Calculated properties

At the r²SCAN+rVV10 level, the (110) surface of SbO(PO4) [C2/c] shows a specific surface energy of 1.2 J/m2.
At the r²SCAN level, the (10-11) surface of Ni3IrSe8 [R-3] shows a specific surface energy of 0.5 J/m2.
At the r²SCAN level, the (100) surface of rock-salt ZrS [Fm-3m] shows a specific surface energy of 0.2 J/m2.
At the r²SCAN level, the (110) surface of tetragonal magnesium monosulfide [P4/m] shows a specific surface energy of 0.8 J/m2.
According to r²SCAN, the (010) surface of orthorhombic LaNb₃O₉ [Pna2₁] has a specific surface energy of 0.9 J/m2.
According to r²SCAN+U, the (111) surface of orthorhombic nickel(II) selenate [Cmcm] has a specific surface energy of 0.7 J/m2.
According to r²SCAN, the (415̄0) surface of hexagonal K₂Hf₃Pd₉P₇ [P6̄] (remark: perhaps lowered by a distortion) has a specific surface energy of 1.0 J/m2.
According to r²SCAN, the (110) surface of cubic Na₄Pt₇Ga₆ [Im3̄m] has a specific surface energy of 1.1 J/m2.
According to r²SCAN, the (112̄0) surface of hexagonal Hf₂TaW₃ [P6₃/mmc] has a specific surface energy of 3.0 J/m2.
According to r²SCAN+rVV10, the (111) surface of RhIn2Sn [P42/mnm] has a specific surface energy of 0.7 J/m2.
According to r²SCAN, the (011̄5) surface of rhombohedral CuZn₂Al₃O₈ [R3̄m] (remark: may be polar) has a specific surface energy of 1.7 J/m2.
According to r²SCAN, the (001) surface of orthorhombic HfPd [Cmcm] has a specific surface energy of 2.0 J/m2.
At the r²SCAN level, the (001) surface of Co4NiPt4 [C2/m] shows a specific surface energy of 1.4 J/m2.
According to r²SCAN+rVV10, the (10-11) surface of Na2Cd [P63/mmc] has a specific surface energy of 0.2 J/m2.
At the r²SCAN+U level, the (101̄4) surface of rhombohedral Ni₂AlTaO₆ [R3] shows a specific surface energy of 1.2 J/m2.
According to r²SCAN, the (210) surface of Y3Pd2 [P4/mbm] has a specific surface energy of 1.1 J/m2.